Within HSE, Si on Hf's site in monoclinic HfO2 (space group P21/c) (charge +1, spin 1/2, about C1 symmetry, nucleus: Hf with 7 O at 2.03 to 2.27 Å, 2.15 Å from the atom with the most spin) (remark: the isotropic part lacks core polarization) is found to have a smallest-magnitude principal value of the ¹⁷⁷Hf hyperfine tensor of -6.76 MHz, a principal component of A(¹⁷⁷Hf) with the second-largest magnitude of -8.49 MHz and a ¹⁷⁷Hf HFC principal value A_ii (greatest in magnitude) of -9.18 MHz.
The (V_Zr + V_O) complex in ZrHfO4 (space group Pc) (polar orthorhombic phase, Hf and Zr in alternate (001) planes, charge -3, spin 1/2, on the O site with 1 Hf and 2 Zr at a mean 2.11 Å, about C1 symmetry, nucleus: Hf with 6 O at 2.02 to 2.22 Å, 3.53 Å from the atom with the most spin) was studied in HSE (remark: the isotropic part lacks core polarization), where its smallest-magnitude principal value of the ¹⁷⁷Hf hyperfine tensor equals 180 MHz, its principal component of A(¹⁷⁷Hf) with the second-largest magnitude equals 184 MHz and its ¹⁷⁷Hf HFC principal value A_ii (greatest in magnitude) equals 211 MHz.